Relaxed structures from a DFT study of Sn on Cd's site at the Te core of the 30° Shockley partial in CdTe (F-43m)

They can include metastable forms and reference structures, such as a clean host or a free molecule. Learned potentials proposed many of the starting structures, and made any amorphous part.

The defect in the dipole's cell (Cd287SnTe288, charge +2), relaxed in r2SCAN:
576
Lattice="24.8616 -22.7179 1.0841 23.4425 22.7179 -1.3517 0 0 18.5481" pbc="T T T"
Cd 33.172 11.838 -0.683
Te 14.401 10.797 -0.649
Te 30.513 10.868 -0.562
Te 19.811 7.05 -0.473
Te 27.888 7.073 -0.455
Cd 30.545 8.042 -0.535
Te 22.473 10.836 -0.485
Cd 17.085 11.753 -0.543
Cd 25.152 11.79 -0.493
Te 17.117 14.611 -0.546
Te 25.163 14.629 -0.473
Cd 19.809 15.551 -0.474
Cd 27.838 15.592 -0.525
Cd 27.968 4.244 -0.355
Cd 22.495 7.996 -0.44
Te 19.873 18.401 -0.396
Te 27.877 18.428 -0.445
Cd 22.566 19.369 -0.383
Te 30.878 -0.521 -0.126
Cd 25.526 0.458 -0.137
Cd 33.489 0.506 -0.129
Te 14.822 -0.575 -0.049
Cd 17.489 0.442 -0.013
Te 20.362 -4.266 0.118
Cd 31.105 -3.36 0.113
Cd 23.031 -3.325 0.06
Te 36.619 -4.222 0.208
Te 33.916 -8.062 0.252
Cd 36.597 -7.105 0.331
Cd 15.025 -3.395 0.342
Cd 12.406 -7.177 0.574
Te 12.383 -4.361 0.574
Cd 39.327 -3.389 0.606
Te 9.72 -8.061 0.706
Cd 7.107 -3.319 0.803
Te 47.589 -0.504 0.845
Te 7.222 -0.48 0.901
Te 39.593 -0.511 0.903
Cd 44.942 0.466 0.908
Cd 4.584 0.493 1.064
Te 4.877 3.321 1.329
Cd 7.579 4.266 1.345
Cd 39.957 4.37 1.318
Te 39.932 7.174 1.398
Te 7.654 7.1 1.454
Cd 37.234 0.751 1.564
Te 37.256 3.506 1.634
Cd 10.369 7.943 1.612
Cd 34.541 8.114 1.618
Te 34.533 10.927 1.628
Te 13.172 3.111 1.7
Cd 13.065 11.78 1.655
Te 15.755 7.001 1.765
Te 31.904 7.104 1.781
Cd 18.445 7.968 1.838
Te 18.437 10.819 1.783
Te 26.503 10.856 1.824
Cd 21.122 11.768 1.831
Cd 29.173 11.815 1.762
Te 21.148 14.615 1.843
Te 29.171 14.647 1.789
Cd 23.831 15.573 1.849
Cd 15.906 4.16 1.865
Cd 31.943 4.283 1.868
Te 23.866 7.073 1.882
Cd 26.538 8.022 1.861
Te 23.887 18.415 1.928
Cd 26.567 19.389 1.884
Te 21.282 3.297 1.954
Te 29.316 3.281 1.971
Cd 23.957 4.24 1.98
Te 18.911 -0.508 2.243
Te 26.874 -0.5 2.194
Te 34.872 -0.511 2.202
Sn 13.483 0.323 2.217
Cd 21.562 0.478 2.183
Cd 29.526 0.456 2.177
Cd 24.401 -18.449 2.438
Te 24.386 -4.265 2.384
Te 32.496 -4.28 2.446
Cd 27.06 -3.334 2.378
Te 21.717 -19.423 2.508
Te 24.472 -15.613 2.525
Cd 27.156 -14.664 2.503
Te 27.177 -11.823 2.526
Cd 29.861 -10.893 2.546
Te 21.787 -8.035 2.539
Te 29.852 -8.045 2.501
Cd 24.463 -7.102 2.486
Cd 35.185 -3.38 2.489
Cd 19.052 -3.341 2.452
Cd 19.176 -14.618 2.615
Te 35.253 -11.91 2.645
Cd 21.826 -10.868 2.565
Cd 32.541 -7.14 2.558
Te 16.396 -4.307 2.622
Te 19.145 -11.796 2.656
Te 37.943 -8.069 2.663
Cd 16.425 -7.143 2.672
Cd 13.774 -10.881 2.832
Te 13.755 -8.061 2.891
Cd 40.639 -7.161 2.853
Te 40.694 -4.296 2.923
Cd 11.102 -3.423 2.886
Cd 8.397 -7.112 3.036
Cd 43.408 -3.37 3.008
Te 8.414 -4.282 3.108
Cd 8.579 0.542 3.14
Te 43.594 -0.521 3.216
Cd 40.983 0.51 3.227
Te 11.187 -0.613 3.439
Te 3.273 -0.486 3.377
Cd 0.621 0.476 3.438
Te 41.188 3.313 3.62
Te 8.971 3.313 3.657
Cd 38.593 8.105 3.73
Te 11.73 6.961 3.933
Te 35.906 7.205 3.928
Cd 11.709 4.093 3.999
Cd 35.86 4.409 3.966
Te 14.407 10.82 3.987
Cd 33.18 11.85 3.956
Cd 14.403 7.961 4.077
Cd 30.55 8.049 4.102
Te 30.521 10.876 4.075
Cd 17.093 11.765 4.096
Cd 25.164 11.804 4.144
Te 17.121 14.621 4.09
Cd 27.849 15.606 4.115
Te 17.27 3.308 4.229
Te 33.291 3.31 4.195
Te 19.835 7.083 4.168
Te 27.893 7.079 4.181
Cd 22.52 8.018 4.198
Te 22.485 10.855 4.152
Te 25.173 14.642 4.164
Cd 19.814 15.556 4.163
Te 19.876 18.405 4.24
Te 27.894 18.443 4.189
Te 25.315 3.291 4.31
Cd 27.971 4.249 4.282
Cd 19.96 4.252 4.275
Cd 22.569 19.37 4.254
Te 22.883 -0.488 4.516
Te 30.876 -0.519 4.512
Cd 17.647 0.519 4.537
Cd 25.541 0.465 4.507
Cd 33.488 0.506 4.508
Te 14.944 -0.463 4.566
Cd 28.407 -18.45 4.736
Te 28.424 -4.272 4.709
Cd 31.105 -3.358 4.749
Cd 23.048 -3.321 4.702
Te 25.716 -19.409 4.751
Cd 20.43 -18.436 4.834
Te 28.488 -15.609 4.82
Cd 23.153 -14.655 4.849
Cd 25.835 -10.881 4.845
Te 25.81 -8.04 4.809
Cd 28.49 -7.115 4.812
Te 20.384 -4.271 4.774
Te 36.619 -4.221 4.843
Te 20.471 -15.607 4.925
Cd 31.177 -14.672 4.859
Te 23.155 -11.819 4.882
Te 31.214 -11.825 4.868
Te 33.917 -8.064 4.884
Cd 20.447 -7.105 4.864
Cd 14.987 -3.391 4.893
Cd 17.807 -10.873 4.989
Cd 33.915 -10.93 4.952
Te 17.777 -8.047 4.987
Cd 36.597 -7.104 4.964
Te 15.127 -11.798 5.14
Cd 12.412 -7.13 5.226
Cd 39.327 -3.389 5.242
Te 9.732 -8.046 5.347
Te 12.358 -4.305 5.269
Cd 7.125 -3.297 5.452
Te 7.312 -0.457 5.509
Te 39.592 -0.511 5.539
Te 47.587 -0.503 5.479
Cd 44.94 0.469 5.544
Cd 4.649 0.485 5.68
Te 4.9 3.317 5.956
Cd 7.606 4.249 5.993
Cd 39.956 4.371 5.955
Te 39.933 7.174 6.036
Te 7.669 7.094 6.084
Cd 37.233 0.751 6.203
Cd 10.384 7.954 6.247
Te 13.148 3.236 6.322
Te 37.256 3.506 6.272
Cd 34.542 8.12 6.256
Te 34.536 10.933 6.266
Cd 13.066 11.794 6.293
Te 15.779 7.047 6.407
Te 31.905 7.107 6.419
Te 18.45 10.843 6.421
Cd 29.175 11.816 6.4
Te 29.169 14.646 6.427
Cd 15.837 4.199 6.522
Cd 31.943 4.286 6.506
Te 23.874 7.078 6.521
Cd 18.464 7.996 6.483
Cd 26.545 8.025 6.5
Te 26.506 10.859 6.462
Cd 21.136 11.783 6.47
Te 21.156 14.629 6.481
Cd 23.84 15.582 6.487
Cd 26.579 19.398 6.522
Te 21.301 3.301 6.611
Te 29.317 3.283 6.609
Cd 23.972 4.244 6.625
Te 23.897 18.424 6.564
Cd 13.254 0.413 6.742
Te 26.877 -0.498 6.84
Te 34.87 -0.511 6.839
Cd 21.545 0.474 6.819
Cd 29.529 0.459 6.818
Te 18.888 -0.483 6.873
Te 24.389 -4.262 7.031
Cd 27.063 -3.332 7.02
Te 21.717 -19.42 7.145
Cd 24.401 -18.448 7.074
Cd 27.155 -14.661 7.139
Te 29.853 -8.042 7.137
Cd 24.465 -7.099 7.127
Te 32.497 -4.277 7.082
Cd 35.186 -3.379 7.125
Cd 19.018 -3.32 7.072
Te 24.472 -15.611 7.162
Te 27.178 -11.82 7.163
Cd 21.829 -10.865 7.206
Cd 29.863 -10.89 7.183
Te 21.789 -8.033 7.185
Cd 32.542 -7.137 7.19
Te 16.356 -4.259 7.218
Cd 19.179 -14.623 7.256
Te 35.255 -11.898 7.278
Te 19.15 -11.801 7.302
Te 37.945 -8.057 7.299
Cd 16.417 -7.09 7.293
Cd 13.775 -10.867 7.467
Te 13.758 -8.047 7.529
Cd 40.642 -7.155 7.49
Te 40.696 -4.29 7.559
Cd 43.41 -3.367 7.644
Cd 11.052 -3.271 7.6
Cd 8.394 -7.109 7.678
Te 8.405 -4.287 7.754
Cd 8.635 0.489 7.838
Te 43.595 -0.519 7.852
Cd 40.983 0.511 7.863
Te 3.294 -0.477 7.988
Cd 0.637 0.476 8.06
Te 11.156 -0.571 8.227
Te 8.96 3.307 8.307
Te 41.189 3.314 8.256
Cd 38.593 8.111 8.366
Cd 11.7 4.12 8.602
Cd 35.86 4.41 8.603
Te 11.721 6.997 8.582
Te 35.907 7.207 8.565
Te 14.409 10.84 8.624
Cd 33.179 11.852 8.594
Cd 14.395 7.98 8.71
Cd 30.55 8.049 8.741
Te 30.521 10.876 8.713
Cd 17.096 11.776 8.734
Te 17.124 14.632 8.728
Te 17.25 3.285 8.846
Te 33.291 3.311 8.832
Te 19.839 7.08 8.806
Te 27.894 7.079 8.821
Cd 22.52 8.016 8.836
Te 22.488 10.855 8.79
Cd 25.166 11.804 8.783
Te 25.173 14.642 8.802
Cd 19.818 15.563 8.8
Cd 27.848 15.609 8.753
Te 27.893 18.443 8.83
Cd 19.921 4.243 8.911
Cd 27.974 4.249 8.922
Te 19.879 18.412 8.876
Cd 22.573 19.376 8.888
Te 14.941 -0.525 9.044
Te 25.319 3.291 8.955
Cd 25.527 0.463 9.146
Cd 33.487 0.507 9.147
Te 22.867 -0.483 9.158
Te 30.876 -0.52 9.153
Cd 17.55 0.464 9.203
Te 28.425 -4.272 9.35
Cd 23.027 -3.316 9.337
Te 25.723 -19.409 9.382
Cd 28.416 -18.452 9.359
Te 28.495 -15.609 9.449
Te 25.812 -8.039 9.45
Te 20.358 -4.253 9.4
Cd 31.107 -3.36 9.389
Cd 20.431 -18.435 9.473
Cd 23.156 -14.653 9.488
Cd 31.185 -14.673 9.484
Te 23.158 -11.817 9.522
Te 31.218 -11.825 9.501
Cd 25.839 -10.88 9.484
Te 33.918 -8.052 9.519
Cd 20.434 -7.086 9.499
Cd 28.493 -7.116 9.453
Te 36.621 -4.216 9.48
Te 20.474 -15.606 9.567
Cd 17.802 -10.854 9.621
Cd 33.913 -10.915 9.581
Te 17.764 -8.027 9.609
Cd 36.6 -7.099 9.603
Cd 14.997 -3.311 9.554
Te 15.126 -11.791 9.774
Cd 12.414 -7.114 9.868
Te 12.375 -4.307 9.909
Cd 39.33 -3.386 9.879
Te 9.736 -8.047 9.983
Cd 7.122 -3.277 10.087
Te 47.598 -0.498 10.106
Te 39.594 -0.508 10.176
Te 7.237 -0.442 10.171
Cd 44.949 0.468 10.176
Cd 4.593 0.495 10.335
Te 4.88 3.326 10.596
Cd 7.588 4.258 10.61
Cd 39.958 4.372 10.59
Te 7.66 7.104 10.722
Te 39.934 7.175 10.669
Cd 37.235 0.753 10.838
Te 13.134 3.208 10.929
Te 37.257 3.508 10.908
Cd 10.363 7.997 10.869
Cd 34.541 8.117 10.894
Te 34.534 10.929 10.903
Cd 13.07 11.8 10.933
Te 15.775 7.051 11.034
Cd 29.176 11.821 11.036
Cd 15.797 4.198 11.11
Cd 31.943 4.283 11.144
Te 31.904 7.104 11.057
Cd 18.458 7.995 11.113
Cd 26.543 8.026 11.138
Te 18.449 10.843 11.057
Te 26.507 10.859 11.1
Cd 21.134 11.782 11.106
Te 21.153 14.627 11.118
Te 29.175 14.652 11.063
Cd 23.836 15.581 11.124
Te 21.289 3.3 11.243
Te 29.316 3.281 11.249
Te 23.872 7.077 11.161
Te 23.888 18.422 11.201
Cd 26.569 19.395 11.156
Cd 13.496 0.355 11.275
Cd 23.958 4.243 11.261
Te 18.872 -0.479 11.532
Te 26.865 -0.499 11.48
Te 34.873 -0.511 11.476
Cd 21.525 0.473 11.466
Cd 29.52 0.455 11.456
Cd 24.405 -18.449 11.706
Te 24.377 -4.259 11.664
Te 32.499 -4.282 11.722
Cd 19.005 -3.31 11.715
Cd 27.053 -3.333 11.656
Te 21.72 -19.421 11.78
Te 24.479 -15.612 11.797
Cd 27.165 -14.665 11.773
Te 27.184 -11.823 11.799
Cd 21.824 -10.858 11.841
Cd 29.871 -10.896 11.821
Te 21.78 -8.025 11.817
Te 29.858 -8.048 11.775
Cd 24.458 -7.096 11.763
Cd 32.547 -7.144 11.834
Cd 35.188 -3.38 11.764
Cd 19.176 -14.61 11.892
Te 35.25 -11.864 11.916
Te 19.143 -11.788 11.936
Te 37.947 -8.05 11.939
Cd 16.416 -7.095 11.934
Te 16.356 -4.273 11.855
Cd 13.772 -10.87 12.105
Cd 40.644 -7.151 12.129
Te 13.757 -8.053 12.167
Te 40.698 -4.287 12.197
Cd 8.399 -7.094 12.304
Cd 43.412 -3.365 12.282
Cd 11.1 -3.306 12.259
Te 8.426 -4.27 12.381
Te 43.599 -0.516 12.486
Cd 8.543 0.538 12.485
Cd 40.986 0.511 12.5
Te 3.268 -0.481 12.645
Te 11.149 -0.499 12.613
Cd 0.617 0.478 12.707
Te 8.948 3.333 12.935
Te 41.19 3.315 12.893
Cd 38.595 8.104 13.001
Cd 11.699 4.182 13.171
Cd 35.861 4.409 13.24
Te 11.706 7.038 13.202
Te 35.908 7.205 13.202
Cd 33.177 11.852 13.229
Cd 14.396 7.971 13.338
Te 14.409 10.833 13.263
Te 30.519 10.874 13.35
Te 19.826 7.073 13.441
Cd 30.547 8.047 13.378
Te 22.48 10.848 13.427
Cd 17.095 11.771 13.372
Cd 25.159 11.798 13.419
Te 17.122 14.626 13.366
Te 25.167 14.636 13.439
Cd 19.815 15.559 13.438
Cd 27.842 15.6 13.388
Te 17.226 3.288 13.452
Te 33.292 3.309 13.469
Cd 19.903 4.237 13.539
Te 27.89 7.075 13.458
Cd 22.509 8.009 13.474
Te 19.875 18.408 13.515
Te 27.882 18.435 13.464
Cd 22.568 19.372 13.528
Te 25.31 3.287 13.59
Cd 27.967 4.245 13.559
Te 14.885 -0.498 13.761
Te 22.847 -0.484 13.807
Te 30.878 -0.522 13.785
Cd 17.508 0.479 13.839
Cd 25.51 0.459 13.787
Cd 33.489 0.505 13.782
Te 25.713 -19.408 14.022
Cd 28.403 -18.446 13.998
Te 20.352 -4.252 14.04
Te 28.424 -4.275 13.981
Cd 31.105 -3.362 14.024
Cd 23.022 -3.316 13.976
Cd 20.432 -18.435 14.107
Te 28.496 -15.606 14.093
Cd 23.156 -14.654 14.12
Cd 31.191 -14.679 14.132
Te 31.219 -11.83 14.146
Cd 25.838 -10.882 14.116
Te 25.811 -8.042 14.081
Cd 20.431 -7.085 14.137
Cd 28.491 -7.118 14.085
Te 36.621 -4.219 14.119
Te 20.474 -15.605 14.199
Te 23.157 -11.819 14.153
Cd 33.917 -10.928 14.241
Te 33.919 -8.062 14.166
Cd 36.599 -7.102 14.244
Cd 14.996 -3.284 14.157
Cd 17.801 -10.846 14.262
Te 17.759 -8.019 14.258
Te 15.13 -11.799 14.407
Cd 12.403 -7.116 14.493
Cd 39.33 -3.387 14.518
Te 9.728 -8.047 14.615
Te 12.384 -4.301 14.568
Cd 7.113 -3.307 14.708
Te 7.237 -0.47 14.812
Te 39.596 -0.509 14.813
Te 47.586 -0.501 14.752
Cd 44.939 0.469 14.818
Cd 4.596 0.492 14.975
Cd 12.454 0.273 15.08
Te 4.87 3.32 15.232
Cd 7.58 4.242 15.249
Cd 39.958 4.37 15.228
Te 39.934 7.173 15.308
Te 7.665 7.086 15.373
Cd 37.236 0.75 15.477
Te 13.053 3.13 15.467
Te 37.257 3.506 15.545
Cd 10.381 7.941 15.544
Cd 34.541 8.116 15.529
Te 34.535 10.929 15.538
Cd 13.064 11.784 15.572
Cd 15.744 4.111 15.716
Te 15.746 6.98 15.664
Te 31.904 7.104 15.692
Cd 18.426 7.959 15.747
Te 18.434 10.813 15.694
Te 26.5 10.852 15.736
Cd 21.118 11.765 15.743
Cd 29.169 11.813 15.672
Te 29.169 14.644 15.699
Cd 31.942 4.283 15.78
Te 23.862 7.067 15.797
Cd 26.533 8.018 15.774
Te 21.146 14.613 15.756
Cd 23.829 15.572 15.761
Te 23.885 18.415 15.839
Cd 26.567 19.388 15.793
Te 21.273 3.288 15.872
Te 29.316 3.28 15.883
Cd 23.947 4.232 15.896
Te 26.873 -0.503 16.107
Te 34.873 -0.512 16.112
Cd 21.479 0.461 16.11
Cd 29.526 0.455 16.088
Te 18.812 -0.484 16.186
Cd 24.401 -18.448 16.347
Te 24.382 -4.265 16.295
Cd 27.056 -3.337 16.29
Te 21.716 -19.421 16.418
Te 24.473 -15.612 16.434
Cd 27.158 -14.664 16.411
Te 27.179 -11.822 16.436
Te 21.784 -8.032 16.449
Te 29.854 -8.046 16.411
Cd 24.461 -7.102 16.397
Te 32.497 -4.28 16.357
Cd 35.186 -3.38 16.401
Cd 18.999 -3.317 16.353
Cd 19.178 -14.618 16.526
Cd 21.827 -10.864 16.475
Cd 29.864 -10.893 16.457
Cd 32.542 -7.14 16.47
Te 16.332 -4.236 16.503
Te 35.253 -11.907 16.571
Te 19.146 -11.795 16.568
Te 37.944 -8.065 16.578
Cd 16.406 -7.068 16.575
Cd 13.777 -10.881 16.734
Te 13.759 -8.064 16.786
Cd 40.64 -7.159 16.766
Te 40.695 -4.294 16.835
Cd 8.395 -7.105 16.942
Cd 43.408 -3.369 16.92
Cd 11.045 -3.233 16.855
Te 8.408 -4.282 17.018
Te 43.595 -0.52 17.128
Cd 8.633 0.383 17.117
Cd 40.984 0.51 17.139
Te 3.267 -0.487 17.283
Cd 0.615 0.476 17.345
Te 11.231 -0.511 17.429
Te 41.189 3.313 17.531
Te 8.879 3.237 17.585
Cd 38.594 8.106 17.639
Cd 11.586 4.046 17.663
Te 35.907 7.205 17.838
Cd 35.862 4.409 17.876
Te 11.724 6.91 17.875
Cd 14.396 7.933 17.965
Te 17.199 3.243 18.081
Te 33.292 3.31 18.105
Te 25.311 3.285 18.222
Cd 19.884 4.21 18.166
Te 22.866 -0.493 18.417
Cd 28.406 -18.45 18.64
Te 28.425 -4.274 18.618
Te 25.714 -19.41 18.661
Cd 20.431 -18.436 18.746
Te 28.487 -15.609 18.729
Te 25.811 -8.043 18.718
Cd 28.491 -7.118 18.723
Te 20.472 -15.607 18.836
Cd 23.154 -14.656 18.759
Cd 31.176 -14.673 18.759
Te 23.156 -11.82 18.79
Te 31.213 -11.827 18.781
Cd 25.837 -10.883 18.754
Cd 20.438 -7.1 18.771
Cd 17.801 -10.858 18.891
Cd 33.912 -10.926 18.87
Te 17.762 -8.029 18.879
Te 15.125 -11.796 19.047
